First-principles data

| Crystal | Space group | System | Theory | Result |
|---|---|---|---|---|
| layered LiMoO2 | R-3m | - | PBE | D(E) averaged from about 0.2 eV below to about 0.2 eV above E_F 0.243 states/eV per atom; mean Fermi speed 6.583 10⁵ m/s |
| PtCuAl₄ (110) | Cmme, no. 67 | 6.6 Å film | PBEsol | D(E) averaged from about 0.2 eV below to about 0.2 eV above E_F 0.385 states/eV per atom |